DFT results

HSE06 hybrid DFT gives neutral W on the Pt site (site 2 of 5) in WRhPt14 (space group P4/mmm, No. 123) (32-site supercell, all Δμ = 0 relative to the elemental phases) (remark: doubtful: it includes the strain energy of another functional's geometry) a defect formation energy of -0.12 eV.